DFT results

[PBEsol] HfZrSn2Se8, nanosheet, biaxial strain ε_∥ = +3%: energy relative to the unstrained cell = 14.32 meV/atom, mean in-plane stress, positive in tension = 1.904 N/m
[PBE] CsNaI2 [P-3m1]: lowest optical phonon at the zone centre (negative if imaginary) = 42.31 cm⁻¹, mean electronic relative permittivity = 3.055, long-wavelength refractive index (mean over directions) = 1.748